Calculated properties

| formula | case | method | remark | result |
|---|---|---|---|---|
| isolated slab with 2 metal-atom layers built from bulk ferroelectric Pca21 HfO2 in the (100) orientation | polar c axis, optimized in-plane lattice constants, as-cut surface areas used, unpassivated | r2SCAN+rVV10 | not checked against measurements; the film left that phase as it relaxed, and what it became depends on the search | surface excess energy per unit area relative to the parent crystal, averaged over both sides 1.127 J m-2; ΔE vs. bulk monoclinic (P21/c) 933.5 meV per cation; abs. face-to-face vacuum-level offset 0.00 eV |
| freestanding Hf0.5Zr0.5O2 membrane with (001) faces and 6 cation layers, derived from the tetragonal P42/nmc polymorph | indexed with a = 3.6 Å, b = 3.6 Å, c = 5.2 Å, alternating Hf/Zr layers, coverage of 4 H2O per 26 Å² surface cell on each side | one-shot HSE06 on r2SCAN+rVV10 orbitals and geometries | not checked against measurements; the film left that phase as it relaxed, and what it became depends on the search | slab energy in excess of the bulk crystal and free H2O at 0 K, divided by the total area of both surfaces -0.855 J m-2; ΔE vs. bulk m-phase (P21/c) and free H2O at 0 K -102.4 meV per cation |